Calculated properties

Crystal  System  Theory  Remark  Result
H at an interstitial site in amorphous In-Ga-Zn oxide (In:Ga:Zn = 3:2:1 at. ratio)  Δμ = 0 relative to ½H2, EF = CBM, sample 4 with 174 atoms  HISS  a learned potential made the glass; not checked against measurements  minimum formation energy across sites in the -1 charge state (O–H configuration with two electrons trapped nearby) -0.18 eV
interstitial H in amorphous In-Sn oxide (In:Sn = 9:1)  153-atom sample no. 3, Fermi level at the conduction band minimum, against ½H2  r²SCAN  a learned potential made the glass; not checked against measurements; includes a lasting rearrangement of the glass  minimum formation energy across sites in the -1 charge state (O–H configuration with two electrons trapped nearby) 0.90 eV
interstitial H in amorphous Sn-Zn oxide (Sn:Zn = 1:1)  155-atom sample no. 4, Fermi level at the conduction band minimum, against ½H2  HSE06 (relaxed in HSE06)  a learned potential made the glass; not checked against measurements  formation energy of the most favorable site in the +1 charge state -1.28 eV; formation energy at the most stable site in charge state -1 (hydride only at charge -1) 0.81 eV; minimum formation energy across sites in the -1 charge state (O–H configuration with two electrons trapped nearby) -0.37 eV
H at an interstitial site in amorphous In-Ga-Zn oxide (In:Ga:Zn = 5:1:3 at. ratio)  Δμ = 0 relative to ½H2, EF = CBM, sample 5 with 168 atoms  HSE06 (relaxed in HSE06)  a learned potential made the glass; not checked against measurements; includes a lasting rearrangement of the glass  minimum formation energy across sites in the -1 charge state (O–H configuration with two electrons trapped nearby) 0.32 eV
H at an interstitial site in amorphous In-Ga-Zn oxide (In:Ga:Zn = 2:1:2 at. ratio)  Δμ = 0 relative to ½H2, EF = CBM, sample 6 with 161 atoms  HISS  a learned potential made the glass; not checked against measurements  formation energy at the most stable site in charge state -1 (hydride only at charge -1) 0.57 eV
H at an interstitial site in amorphous In-Si-Zn oxide (In:Si:Zn = 3:1:2 at. ratio)  Δμ = 0 relative to ½H2, EF = CBM, sample 1 with 145 atoms  HSE06  a learned potential made the glass; not checked against measurements; includes a lasting rearrangement of the glass  minimum formation energy across sites in the -1 charge state (O–H configuration with two electrons trapped nearby) 0.45 eV
H at an interstitial site in amorphous In-Ga-Sn oxide (In:Ga:Sn = 4:1:1 at. ratio)  Δμ = 0 relative to ½H2, EF = CBM, sample 6 with 155 atoms  DD-PBE0  a learned potential made the glass; not checked against measurements; includes a lasting rearrangement of the glass  minimum formation energy across sites in the -1 charge state (O–H configuration with two electrons trapped nearby) -0.40 eV
interstitial H in amorphous In-Sn-Zn oxide (In:Sn:Zn = 1:1:1)  150-atom sample no. 6, Fermi level at the conduction band minimum, against ½H2  r²SCAN  a learned potential made the glass; not checked against measurements  formation energy of the most favorable site in the +1 charge state -1.47 eV; formation energy at the most stable site in charge state -1 (hydride only at charge -1) 1.40 eV
interstitial H in amorphous In-Ga-Mg oxide (In:Ga:Mg = 1:1:1)  154-atom sample no. 2, Fermi level at the conduction band minimum, against ½H2  DD-PBE0  a learned potential made the glass; not checked against measurements  formation energy of the most favorable site in the +1 charge state -0.02 eV; formation energy at the most stable site in charge state -1 (hydride only at charge -1) 0.01 eV
interstitial H in amorphous In-Ga-O with an In/Ga atomic ratio of 1/2  Δμ = 0 relative to ½H2, EF = CBM, sample 8 with 180 atoms  HISS  a learned potential made the glass; not checked against measurements  formation energy of the most favorable site in the +1 charge state -0.96 eV; formation energy at the most stable site in charge state -1 (hydride only at charge -1) 0.15 eV
interstitial H in amorphous In-Hf-Zn oxide (In:Hf:Zn = 3:1:2)  145-atom sample no. 4, Fermi level at the conduction band minimum, against ½H2  HSE06 (relaxed in HSE06)  a learned potential made the glass; not checked against measurements  formation energy of the most favorable site in the +1 charge state -0.74 eV; formation energy at the most stable site in charge state -1 (hydride only at charge -1) 0.21 eV
interstitial H in amorphous In-W-O with an In/W atomic ratio of 5/1  Δμ = 0 relative to ½H2, EF = CBM, sample 6 with 165 atoms  r²SCAN  a learned potential made the glass; not checked against measurements; includes a lasting rearrangement of the glass  minimum formation energy across sites in the -1 charge state (O–H configuration with two electrons trapped nearby) -0.26 eV
interstitial H in amorphous In-Mg-O with an In/Mg atomic ratio of 5/1  Δμ = 0 relative to ½H2, EF = CBM, sample 5 with 145 atoms  HSE06  a learned potential made the glass; not checked against measurements  formation energy of the most favorable site in the +1 charge state -1.45 eV; formation energy at the most stable site in charge state -1 (hydride only at charge -1) 1.09 eV; minimum formation energy across sites in the -1 charge state (O–H configuration with two electrons trapped nearby) 0.65 eV
interstitial H in amorphous In-W-Zn oxide (In:W:Zn = 3:1:2)  155-atom sample no. 3, Fermi level at the conduction band minimum, against ½H2  HSE06 (relaxed in HSE06)  a learned potential made the glass; not checked against measurements; includes a lasting rearrangement of the glass  minimum formation energy across sites in the -1 charge state (O–H configuration with two electrons trapped nearby) -0.59 eV
interstitial H in amorphous In-Sn-O with an In/Sn atomic ratio of 5/1  Δμ = 0 relative to ½H2, EF = CBM, sample 4 with 155 atoms  HSE06  a learned potential made the glass; not checked against measurements  formation energy of the most favorable site in the +1 charge state -1.89 eV; formation energy at the most stable site in charge state -1 (hydride only at charge -1) 0.78 eV